DFT-LDA run on ordered In0.875Ga0.125Se (space group Cm), two-dimensional structure, 1-layer (remark: doubtful: it includes the strain energy of another functional's geometry) finished: ΔH_f = -0.46 eV per atom
DFT (PBEsol) run on Mg2Rh3Ge2 (space group R-3m) finished: ΔH_f = -0.56 eV per atom
vdW-DF2 run on Y5LuRu4Ni2 (space group I4/mmm) (remark: doubtful: it includes the strain energy of another functional's geometry) finished: ΔH_f = -0.49 eV per atom
DFT (PBEsol) run on CeCuAl (space group P-62m) finished: ΔH_f = -0.28 eV per atom
HSE06 hybrid DFT run on TiNiCu2 (space group P4/nmm) (remark: doubtful: it includes the strain energy of another functional's geometry) finished: ΔH_f = -0.16 eV per atom
DFT (PBEsol) run on CuAu3Ag2In4Sn2 (space group Fmm2) finished: ΔH_f = -0.11 eV per atom
WC run on AuBS2 (space group P2_1) (remark: doubtful: it includes the strain energy of another functional's geometry) finished: ΔH_f = -0.15 eV per atom
rev-vdW-DF2 run on ordered SnS1.5Te0.5 (space group C2/m), two-dimensional structure, 1-layer (remark: doubtful: it includes the strain energy of another functional's geometry) finished: ΔH_f = -0.23 eV per atom
DFT (PBEsol) run on ThZn4 (space group I4/mmm) finished: ΔH_f = -0.28 eV per atom
SevenNet-0 (machine-learned potential) run on strontium tellurate (space group C2/c) finished: ΔH_f = -1.79 eV per atom
r2SCAN meta-GGA run on Hf4Zr3Ti3Rh2 (space group R-3m) finished: ΔH_f = -0.27 eV per atom
HSE06 hybrid DFT run on BaPt2Sb2 (space group C2/m) (remark: doubtful: it includes the strain energy of another functional's geometry) finished: ΔH_f = -0.95 eV per atom
r2SCAN meta-GGA run on BiInO3 (space group Pna21) finished: ΔH_f = -1.57 eV per atom
optB88-vdW run on ZnAs2 (space group P21/c) (remark: doubtful: it includes the strain energy of another functional's geometry) finished: ΔH_f = -0.11 eV per atom; vs measured: formation enthalpy = -7.6 kcal/mol (298 K)
r2SCAN meta-GGA run on PdNi2B (space group Cmcm) finished: ΔH_f = -0.20 eV per atom
PET-MAD-S 1.6+D3(BJ) (machine-learned potential) run on β2-Na2ThF6 finished: ΔH_f = -3.90 eV per atom